NiRh3Zn4 [P4/mmm] by r2SCAN => width of the hyperbolic region 0.00 eV